DFT results

Compound  Case  Theory  Remark  Log10 of the uptake rate on bare Si over that on SiOCH (400 °C)
bare Si(100), with buckled dimers (p(2×2)) versus methylated amorphous SiO2 (a model of SiOCH), with 2.8 Si-CH3 and 1.4 OH per nm²  initial uptake of AsH3 with no inhibitor, precursor pressure of 10 Pa  transition-state theory on optB88-vdW//r2SCAN+rVV10 (no better than guessing on published processes)  r2SCAN+rVV10 missed its lab check on sticking probabilities; first steps on ideal surfaces, not a film's selectivity; one patch of a glass that a learned potential made; the slab may have a lower form; this approach missed its lab check on selectivity  17.8